compound & space group & system & theory & remark & result \\
\hline
Mo$_{3}$W$_{2}$Nb$_{3}$ & P$\bar{1}$ & - & PET-OMAD-S (machine-learned potential) & - & lowest optical-branch frequency at the BZ center (negative for an imaginary mode) 93.23 cm⁻¹ \\
NpNa$_{5}$O$_{6}$ & C2/m & neutral missing O atom (VO) (site 2 of 2), supercell of 36 atoms & DFT-HSE06 & doubtful & computed largest gap near E$_{F}$ 2.005 eV \\
GaCo$_{4}$CaSrB$_{3}$ & C2 & - & MACE-MPA-0 (machine-learned potential) & - & Debye temperature derived from elastic moduli 376.9 K \\
Ni$_{2}$Pt$_{3}$Ti$_{5}$Ge$_{5}$ & C2 & P-on-Ge substitution (PGe) (site 1 of 3), on 1 of 10 sublattice sites & DFT-r2SCAN & - & energy of substitution 0.10 eV \\
Al4P3As & Pmm2 & Pb substituting for Al (next to 4 P), 1 in 16 & r2SCAN+rVV10 & - & computed largest gap near E$_{F}$ 1.051 eV; computed E$_{gap}$ (HOMO-LUMO) 0.000 eV \\
AgScRbCsF$_{6}$ & R3 & - & BEEF-vdW & doubtful & E$_{form}$ -3.10 eV per atom \\
Al$_{2}$Ga$_{2}$Mg(1 0 0) & I4/mmm & thickness t = 10.3 Å & PBEsol+D3 & doubtful & density of states within about 0.2 eV of the Fermi energy 0.374 states/eV per atom \\
InGaAl2P4 & R3m & neutral Ga vacancy, 32-atom cell & DFT-r2SCAN & - & average displacement of first-nearest-neighbor atoms away from the defect site 0.018 Å; maximum host-atom displacement 0.051 Å \\
Ti$_{2}$MgO$_{4}$ & R3m & S-on-O substitution (SO) (site 4 of 4), on 1 of 16 sublattice sites & DFT-r2SCAN & - & density of states within about 0.4 eV of the Fermi energy 0.483 states/eV per atom \\
211 MAX phase vanadium aluminium carbide & - & - & HISS & - & density of states within about 0.4 eV of the Fermi energy 0.380 states/eV per atom \\
cinnabar-type cadmium(II) telluride & - & - & DFT-r2SCAN & - & a 4.559 Å; c lattice constant 10.48 Å \\
CdCu$_{2}$GeS$_{2}$Te$_{2}$ & Fmm2 & As-on-S substitution (AsS), on 1 of 8 sublattice sites & N12 & doubtful: it includes the strain energy of another functional's geometry & energy of substitution 0.99 eV \\
CuCo$_{3}$TaTi & R3m & neutral Ti-on-Ta antisite (TiTa), 24-atom supercell, referenced to the pure elements & r2SCAN+rVV10 & - & defect formation enthalpy ΔH$_{f}$ -0.20 eV \\
Bi$_{5}$SbS$_{4}$Te$_{5}$ & Cm & atomically thin sheet, thickness of 2 layers & SG4 & doubtful & orientationally averaged effective hole mass (harmonic average) 1.363 m₀ \\
AlFe$_{5}$Si$_{4}$ & P4/mmm & - & MACE-MPA-0 (machine-learned potential) & - & G$_{H}$ 147.3 GPa; VRH Young's modulus 378.4 GPa; c$_{11}$ 485.7 GPa; c$_{12}$ 195.8 GPa; c$_{13}$ 204.5 GPa; c$_{33}$ 454.7 GPa \\
scheelite SrWO4 & I41/a & - & B3LYP & - & computed largest gap near E$_{F}$ 6.470 eV; computed E$_{gap}$ (HOMO-LUMO) 6.470 eV \\
Pb$_{6}$Te$_{3}$SeBr$_{4}$ & P1 & - & DFT (LDA) & - & conduction-band effective mass 0.25 m₀ \\
Al$_{2}$Ru$_{3}$Ti & Cmmm & - & DFT-PBEsol & - & density of states within about 0.2 eV of the Fermi energy 0.690 states/eV per atom; G$_{H}$ 106.2 GPa; VRH Young's modulus 275.3 GPa; ν$_{VRH}$ 0.296; longitudinal sound speed in the polycrystalline material 6.641 km/s; polycrystalline transverse sound velocity 3.576 km/s \\
Zn$_{2}$SeMoO$_{7}$ & P2$_{1}$ & As-on-O substitution (AsO) (site 6 of 7), on 1 of 28 sublattice sites & DFT (LDA) & - & net magnetic moment of the simulation cell (spin only) 1 μB; largest local magnetic moment (spin contribution) 0.720 μB \\
InAu$_{6}$Pd & Fmmm & - & MS-PBEl & - & density of states within about 0.4 eV of the Fermi energy 0.338 states/eV per atom \\
CaBaGe & Pnma & Na-on-Ca substitution (NaCa), on 1 of 8 sublattice sites & DFT-r2SCAN & - & energy of substitution 1.17 eV \\
MgPtIn & I4mm & (100) surface, 13.9 Å film & DFT-r2SCAN & - & mean NN distance 2.728 Å; film thickness measured between the outermost atomic centers 12.42 Å; minimum nearest-neighbour distance 2.655 Å \\
Nb$_{3}$TaAs$_{2}$P$_{2}$ & Cm & - & PET-MAD-S 1.6 (machine-learned potential) & - & G$_{H}$ 96.63 GPa; VRH Young's modulus 242.4 GPa; highest Gamma-point phonon wavenumber of the calculated cell 370.4 cm⁻¹; energy of mixing ΔE$_{mix}$ (reference states: Nb$_{2}$AsP and Ta$_{2}$AsP, both in space group Cm) -2.028 meV atom⁻¹; ν$_{VRH}$ 0.254; longitudinal sound speed in the polycrystalline material 5.930 km/s \\
Ti2Pd2In & P4/mbm & (100) surface, 14.7 Å film & DFT (LDA) & - & density of states within about 0.2 eV of the Fermi energy 1.118 states/eV per atom \\